crystal  system  functional  remark  ¹⁷O quadrupole coupling C_Q (eQV_zz/h) [MHz]
amorphous InGaZnO4 of low density (5.24 g/cm³)  O atom (bonded to 1 In, 1 Ga and 1 Zn; 3.32 Å from the defect) at an O vacancy (charge +2; the missing O was bonded to 1 In, 1 Ga and 1 Zn; nearest metals In at 2.2 Å, Zn at 2.7 Å, Ga at 2.8 Å, Zn at 3.0 Å and Zn at 3.2 Å)  HSE06 on r²SCAN geometries  such values missed their lab check; a learned potential made the glass  4.82